First-principles data

Within r²SCAN, orthorhombic UNbB2 (Cmcm) is found to have a total magnetic moment per atom of 0.00 Bohr magnetons per atom. Within rev-vdW-DF2, rhombohedral NdReBr (R-3m) (remark: 4f levels left out) is found to have a computed electronic band gap of 0.00 eV. monoclinic BaSr(O2)2 (C2/m) was studied in r²SCAN, where its E_form equals -2.07 eV atom⁻¹. Within the study of doping limits (r2SCAN, against HSE06's band edges), LuCuO2 (P63/mmc) is found to have a p-type doping limit relative to the valence band maximum of -0.19 eV and an n-type doping limit (E_CBM − EF) of 1.67 eV.